{"compound": "Hf₂ZrTiSi₄", "space_group": "Pm, #6", "method": "RPBE", "density of states within about 0.2 eV of the Fermi level [states/eV per atom]": 0.261}
{"compound": "InGaAlSb₃", "space_group": "P3m1, #156", "method": "DFT (LDA)", "energy of formation [eV per atom]": -0.10}
{"compound": "TlRbPb₂I₆", "space_group": "P4/mmm, #123", "method": "DFT-PBE", "mean electron mass [electron masses]": 0.15}
{"compound": "TiZn2", "space_group": "I4/mmm", "method": "DFT-PBEsol", "density of states within about 0.4 eV of the Fermi level [states/eV per atom]": 0.663, "energy relative to the P63/mmc structure [meV/atom]": -6.33}
{"compound": "GeSb₂S₂Te₂", "space_group": "R3m, #160", "system": "+3% biaxial strain in the (0001) plane, other dimensions held", "method": "rVV10", "mean electron mass [electron masses]": 0.33}
{"compound": "4H-silicon carbide", "space_group": "P6₃mc, #186", "system": "-3.6% biaxial strain in the (0001) plane, other dimensions held", "expt.": "unstrained SiC (4H, P63mc): hole mass = 1 m_e (300 K)", "method": "DFT-PBE", "hole mass (harmonic mean over directions) [m_e]": 0.762}
{"compound": "Si₃CGe₂", "space_group": "Cm, #8", "system": "+1% biaxial strain in the (010) plane", "method": "WC", "density of states within about 0.4 eV of the Fermi level [states/eV per atom]": 0.150}
{"compound": "CuAl", "space_group": "P-6m2", "system": "-2.25% uniaxial strain along [0001], other dimensions held", "method": "DFT-PBE", "density of states within about 0.2 eV of the Fermi level [states/eV per atom]": 0.245, "mean Fermi velocity [10⁵ m/s]": 8.547, "energy relative to the unstrained cell [meV/atom]": 5.661, "uniaxial stress, positive in tension [GPa]": -5.864}
{"compound": "InTe", "space_group": "I4/mcm", "system": "+2% biaxial strain in the (001) plane", "method": "DFT-PBEsol", "remark": "without LO-TO splitting", "top optical phonon [cm⁻¹]": 182}
{"compound": "MgCd₂HgS₄", "space_group": "P3m1, #156", "method": "HSE06@PBE", "calculated smallest direct gap [eV]": 1.694}
{"compound": "InV₂CoH₆", "space_group": "Amm2, #38", "method": "DFT (LDA)", "energy of formation [eV per atom]": -0.06}
{"compound": "Au2CuSn3", "space_group": "P63/mcm", "system": "+2% biaxial strain in the (0001) plane", "method": "DFT-PBEsol", "lattice constant a [Å]": 7.513, "lattice constant c [Å]": 5.333, "density [g/cm³]": 10.36, "mean distance to the nearest neighbour [Å]": 2.688, "shortest distance from Cu to its first shell of neighbours [Å]": 2.667, "longest distance from Cu to its first shell of neighbours [Å]": 2.710}